First-principles data

| compound | symmetry | system | measured | functional | result |
|---|---|---|---|---|---|
| tetradymite-type Bi2Te2Se | R-3m | As substituting for Bi, 1 in 14 | undoped Bi2Te2Se (R-3m): band gap 0.3 eV | GW (G₀W₀@r²SCAN) | theoretical width of the largest electronic gap close to EF 0.632 eV; theoretical energy separation between the highest filled and lowest empty states 0.632 eV |
| Cr2TiO4 | C2/c | neutral Ti vacancy, 28-atom cell | - | HSE06 | theoretical width of the largest electronic gap close to EF 2.412 eV; theoretical energy separation between the highest filled and lowest empty states 2.412 eV; total magnetization of the cell 0.000 μ_B; largest on-site spin moment 3.104 μ_B |